Calculated properties

compound; system; method; remark; segregation energy at the most favourable site relative to the corresponding bulk TiSi2 site, negative if bound [eV]
Mn substituted for Ti at the (011) twin boundary in TiSi2 (C54 structure); solute coverage 0.88 nm⁻², axes a < b < c; RPBE; "not checked against measurements; the solute's site lies off the boundary plane"; 0.00